| formula | symmetry | system | functional | remark | formation energy per atom [eV/atom] |
|---|---|---|---|---|---|
| NaMgAsO4 | I-4 | - | PBEsol | - | -1.96 |
| TiTa7 | P4/mmm | - | MACE-MPA-0 (machine-learned potential) | - | 0.03 |
| RhCo2Cu2Al | Imm2 | - | rMS-RPBEl | doubtful: it includes the strain energy of another functional's geometry | -0.05 |
| Ti5Ta | Amm2 | - | PET-OMat-S (machine-learned potential) | - | 0.05 |
| CrMoSi2C4 | P3m1 | - | PBEsol | - | 0.19 |
| intermetallic TiTaFeCo | F-43m | - | PBEsol | - | -0.29 |
| ZrWN2 (zirconium tungsten nitride) | P-6 | - | PBEsol | - | -1.20 |
| Cu6InGe (copper indium germanide) | P4/mmm | - | r²SCAN+rVV10 | - | 0.02 |
| CSi5 | P2/c | - | OFR2 | doubtful: it includes the strain energy of another functional's geometry | 0.14 |
| Mg2Zr2PdAuIn2 | P-4m2 | - | LDA | doubtful: it includes the strain energy of another functional's geometry | -0.44 |
| intermetallic Ru6CoCu | Pm-3 | - | GAM | doubtful: it includes the strain energy of another functional's geometry | 0.39 |
| Ta6W5Al | Immm | - | r²SCAN+rVV10 | - | -0.12 |
| Tl4SiGeS10 | P1 | - | PBEsol | - | -0.22 |
| intermetallic AuAg4 | Immm | - | r²SCAN+rVV10 | - | -0.04 |
| Ag2Tl | Cmcm | - | OFR2 | - | 0.09 |
| SiGe | P4322 | - | PBEsol | - | 0.02 |
| intermetallic MnIrZn4 | C2/m | - | HSE06 | - | -0.25 |
| intermetallic Pt2Cu3Au3 | Pm | Pm order with 43% unlike pairs | optB88-vdW | - | -0.02 |
| RbK3I4 (rubidium potassium iodide) | Cmmm | - | PBEsol | - | -1.62 |
| V2Mn3CoGe2 | R3m | - | LDA | doubtful: it includes the strain energy of another functional's geometry | -0.34 |
| Sc3RhGaAl2SnGe | Imm2 | - | PBEsol | - | -0.79 |
| Ta2Nb2AsP7 | P1 | - | PBEsol | - | -0.76 |
| intermetallic CoPd2Ni9 | P4/mmm | - | PBEsol | - | 0.02 |
| U2Cu4P5 (uranium copper phosphide) | I4/mmm | - | r2SCAN | doubtful | -0.62 |